Computed values

Formula & Symmetry & System & experiment & Functional & Remark & Result \\
\hline
cobalt disilicide & Fm-3m & freestanding 3.1-nm-thick (100)-oriented thin film, 23 atomic layers, Si-terminated on both sides, T = 300 K, transport along [011] & - & DFT-r2SCAN & not checked against measurements & ballistic-limit G/W (chemical potential shift Δμ = -0.2 eV) 35.0 G₀/nm; ballistic-limit G/W (chemical potential shift Δμ = -0.1 eV) 33.0 G₀/nm; ballistic-limit G/W (chemical potential shift Δμ = +0.1 eV) 30.0 G₀/nm; ballistic-limit G/W (chemical potential shift Δμ = +0.2 eV) 28.4 G₀/nm \\
CsCl-type NiAl(110) / N (12.1 atoms/nm²) / CsCl-type NiAl(110) stack & - & stack order bottom → top, close-packed rows ∥ & - & DFT-r2SCAN & an idealized interface; a lower structure may exist & mean net atomic charge of interlayer N (Bader analysis) -2.44 e; minimum N-Al distance 1.84 angstrom; minimum N-Ni distance 1.96 angstrom \\
gas-phase dissociative electron attachment e⁻ + GeMe2I → GeMeI + CH3⁻ & - & - & - & ωB97M-V//ωB97X-D3(BJ) & not checked against measurements & minimum energy thermochemically required for the reaction at 0 K 1.67 eV \\
pair of neutral Mg and Tl atoms in vacuum & - & head-on approach along the lowest potential curve found, at the stated c.m. energy & - & scalar-relativistic LDA & not checked against measurements & r_min(E = 1000 eV) 0.562 angstrom; r_min(E = 3000 eV) 0.3893 angstrom \\
a-Al₂O₃ slab with 7.2 surface OH per nm² & - & reaction Mo(CO)6 → Mo(CO)5* + CO at a full inhibitor layer of ethanethiol (bound by EtSH + OH* → C2H5S* + H2O; 4.5 per nm²), 1.11 nm² surface unit cell & - & ωB97M-V//r²SCAN+rVV10 & not checked against measurements; one patch of a glass that a learned potential made; the slab has a lower form & reaction energy from the separated reactants to the adsorbed products 1.85 eV; reaction energy from the separated reactants to the separated products 1.89 eV \\
a-InGaZnO₄ model prepared by cooling at 270 K/ps & - & Zn atom (neighbours O at 1.82, 1.87 and 1.99 Å; nearest metal Zn at 2.90 Å; 2.66 Å from the defect) at interstitial H (charge +1; as a hydroxyl; nearest metals Zn at 2.3 Å, In at 2.6 Å, Ga at 2.6 Å, Zn at 2.7 Å and In at 3.0 Å) & - & DFT-r2SCAN & not checked against measurements; a learned potential made the glass; without the cell's charged background, about 0.2 eV higher per unit of positive charge; with the core hole its sign may differ & Zn 1s binding energy shift without final-state effects, relative to the Zn average in the defect-free film 0.70 eV; Zn 1s BE shift (initial state only, same atom, defective minus pristine) 0.48 eV \\
amorphous In-Ga-Zn oxide (In:Ga:Zn = 2:3:1) & - & O atom (bonded to 2 In, 1 Ga and 1 Zn; 3.98 Å from the defect) at interstitial H (charge -1; as a hydroxyl; nearest metals Ga at 2.3 Å, Ga at 2.4 Å, Ga at 2.5 Å, In at 2.5 Å and In at 2.8 Å) & - & LAK on r²SCAN geometries & such values missed their lab check; a learned potential made the glass; it may ionize in a larger cell; metals trap two of the electrons, and in HSE06 such forms are almost never as stable as charge +1 & oxygen-17 quadrupolar coupling C_Q -3.22 MHz \\
NiPdSi & P-62m & DFT-r2SCAN optimised crystal structure & - & r²SCAN + Boltzmann transport with a constant mean free path & this method missed its lab check; the mean Hall coefficient's sign depends on the scattering that is assumed & initial slope dρ_H/dB of the ordinary Hall resistivity for B ∥ a at 295 K (negative if electron-like) 7.85 ×10⁻¹⁰ m³/C; RH (ordinary, B → 0, B ∥ c, T = 295 K, negative if electron-like) -6.77 ×10⁻¹⁰ m³/C; orientationally averaged weak-field ordinary Hall coefficient at 295 K 2.97 ×10⁻¹⁰ m³/C \\
CH₃O(ads) → HCHO(ads) + H(ads) on Si-terminated PtSi(011) (axes b < a < c) & - & - & - & harmonic transition-state theory on rev-vdW-DF2 & this method missed its lab check on barriers & log10(k1/s⁻¹), forward step, T = 200 °C -0.9; log10(k1/s⁻¹), forward step, T = 300 °C 1.4; log10(k1/s⁻¹), forward step, T = 400 °C 3.0; 300 °C reverse rate constant per site at unit coverages, log10(k/s⁻¹) 3.1 \\
the aqueous equilibrium [HfF(OH)5]²⁻ + HF ⇌ [HfF2(OH)4]²⁻ + H2O & - & - & - & r²SCAN-D4/SMD//B3LYP-D4 with 12 explicit outer waters & not checked against measurements, and ωB97M-V/SMD's mean absolute error on binding constants is 1.8 log units & common logarithm of the reaction equilibrium constant at 25 °C 6.6 \\
platinum & Fm-3m & (111) slab, non-reconstructed & Pt (Fm-3m): mean surface energy 2.28 J/m² (polycrystal) & DFT-PBEsol & not checked against measurements & surface energy per unit area 1.8 J m-2 \\
gas-phase reaction TiCl3(OEt) → TiCl2(OEt) + Cl & - & - & - & a collision-limit estimate on r²SCAN-D4//PBE0-D3(BJ) & not checked against measurements & upper bound on log10(k∞/s⁻¹) at 200 °C -28.8; upper bound on log10(k∞/s⁻¹) at 300 °C -20.7; upper bound on log10(k∞/s⁻¹) at 400 °C -15.1 \\
gas-phase reaction AlHMe2 + HF → AlHMeF + CH4 & - & - & - & transition-state theory on PBE0-D3(BJ) & not checked against measurements; the reactants first form a complex; the barrier from the reactants' complex may be much higher & log10 of the effective first-order rate constant in s⁻¹ for 100 Pa of coreactant at 200 °C 6.1; log10 of the effective first-order rate constant in s⁻¹ for 100 Pa of coreactant at 300 °C 5.6; log10 of the effective first-order rate constant in s⁻¹ for 100 Pa of coreactant at 400 °C 5.2 \\
thermal ALD process for CoSi with Co(CH₂CHCH₂)(CO)₃ as the first precursor and SiH₂Cl₂ as the second reactant on Co- and Si-co-terminated CoSi(100) & - & doses: 10 Pa for 2 s then 100 Pa for 10 s, with 5 s purges & - & a mean-field microkinetic model on r²SCAN+rVV10//rev-vdW-DF2 (worse than guessing on published processes) & this model missed its lab check; growth from the precursor alone may be false; the model has no sink for the precursor's carbon, so any that stays limits growth; some by-products' volatility is assumed; the slab's lower magnetic state isn't used; no growth of CoSi, with solid C favoured; that may be false, as this functional puts deposition too far uphill; not yet steady & net growth per cycle of cobalt at a deposition temperature of 100 °C 0.086 atoms/nm²; net growth per cycle of silicon at a deposition temperature of 100 °C 0.17 atoms/nm² \\
gas-phase GeCl(OH)₂ fragmenting into Ge(OH)₂ and atomic chlorine & - & - & - & B2GP-PLYP-D3(BJ)//ωB97X-D3(BJ) & not checked against measurements & dissociation energy at 0 K 1.81 eV \\
gas-phase dissociative electron attachment e⁻ + SnMe2Et → SnMe2⁻ + C2H5 & - & - & - & r²SCAN-D4//ωB97X-D3(BJ) & not checked against measurements & minimum energy thermochemically required for the reaction at 0 K 0.52 eV \\
uncharged aqueous species [TaO(C₆H₄NO₂)(OH)₂(H₂O)] & - & distorted octahedral, singlet, ligand bound by 1 carboxyl O and 1 ring N; ligand, in any protonation state: picolinate & - & B3LYP-D4/C-PCM with no outer waters & - & tantalum–carboxyl oxygen bond length 2.089 angstrom; length of the bond between Ta and the ring N of the ligand 2.311 angstrom; r(Ta-oxo) 1.765 angstrom; minimum tantalum–oxygen bond length to an OH ligand 1.946 angstrom; largest Ta–O(hydroxido) bond distance 1.952 angstrom; r(Ta–O_water) 2.409 angstrom \\
O2 adsorbed on Ru(0001) precovered with 1.9 chd per nm² & - & 1.59 nm² cell, chd: 1,3-cyclohexadiene & - & optB88-vdW//rev-vdW-DF2 & the same calculation in rev-vdW-DF2 missed its lab check on clean surfaces; an adsorbed state may be short-lived; only a state on top of the layer, and a chemisorbed one may have been missed & adsorption energy ΔE_ads (exothermic negative) -0.38 eV \\
bare TiN(100) & - & reaction triazole → C2H3N3* (with its ring open; triazole = 1,2,4-triazole), 1.16 nm² cell, gas at 10 Pa & - & transition-state theory on optB88-vdW//r²SCAN+rVV10 & r2SCAN+rVV10 missed its lab check on sticking probabilities; with estimated vibrations & base-10 logarithm of the unimolecular rate constant from the adsorbed state in s⁻¹ at 250 °C 2.6 \\
α-cristobalite SiO₂(101) with a surface fluorine density of 4.9 nm⁻² & - & etch step (*O)2SiF2 + CHF3(g) → (*O)SiF3 + *OCHF2 (CHF3 breaking the Si-O back bond; once the site has reacted with 1 HF), 1.63 nm² supercell & - & transition-state theory on HSE06-D3(BJ)//r²SCAN+rVV10 with a CCSD(T) cluster correction & r2SCAN+rVV10 missed its lab check on barriers & log10 of the forward rate per vacant site (s⁻¹) from the gas at a reactant partial pressure of 1 Torr and 25 °C -46.4; log10 of the forward rate per vacant site (s⁻¹) from the gas at a reactant partial pressure of 1 Torr and 250 °C -25.9; log10 of the forward rate per vacant site (s⁻¹) from the gas at a reactant partial pressure of 1 Torr and 600 °C -14.7; log base 10 of the per-second reaction rate constant of the adsorbed species at 25 °C -38.4; log base 10 of the per-second reaction rate constant of the adsorbed species at 250 °C -17.0 \\
titanium-doped Hf₀.₅Zr₀.₅O₂, antipolar orthorhombic phase (Pbca), dopant concentration 6.25% of cation sites & - & coherent with the (111) plane of the polar phase at +2% biaxial strain, in its own most stable orientation, one SQS supercell (Hf₁₅Zr₁₅Ti₂O₆₄) & - & r²SCAN+rVV10 & - & average Bader charge per Ti atom 2.35 e; average Bader charge per Hf atom 2.73 e; average Bader charge per Zr atom 2.69 e; average Bader charge per O atom -1.34 e \\
reaction Ru(tmm)* → Ru(CH2C(CH)CH2)* + H* on Al-terminated RuAl(100) & - & tmm: trimethylenemethane & - & rev-vdW-DF2 & this method puts whole depositions too far uphill & ΔE of reaction with adsorbates at infinite separation 0.76 eV \\
ion-pair production in the gas phase (e + Bi(NH₂)₂ → Bi(NH₂)⁺ + NH₂⁻ + e) & - & - & - & PBE0-D3(BJ)//ωB97X-D3(BJ) & not checked against measurements & minimum energy thermochemically required for the reaction at 0 K 8.75 eV \\
gaseous Ru(NMe2)2⁺ & - & doublet, cation of: bis(dimethylamido)ruthenium & - & B2GP-PLYP-D3(BJ)//ωB97X-D3(BJ) & spin-contaminated & ΔE_elec (quartet − doublet) 0.26 eV \\